DFT results

We ran WC on CuAl3 [P4/mmm, no. 123] and found that its average DOS within approximately ±0.2 eV of the Fermi level is 0.294 states/eV per atom.
We ran DFT (LDA) on Cs2Pb2Cl3Br3 [Cm, no. 8] (+1.6% biaxial strain in the (100) plane, other dimensions held) and found that its hole eff. mass (directional harmonic avg.) is 0.212 m₀, its strain energy per atom is 2.563 meV per atom and its mean in-plane stress σ∥ (positive = tensile) is 0.763 GPa.